| Crystal | System | Functional | Remark | ΔE‡ for a neighboring W atom hopping into the vacancy [eV] |
|---|---|---|---|---|
| W monovacancy in a-Ta40W35Si25 | mean over sites | DFT-r2SCAN | not checked against measurements; a learned potential made the glass; only 2 sites gave a value; sites were chosen for an easy hop of the host's atom | 1.55 |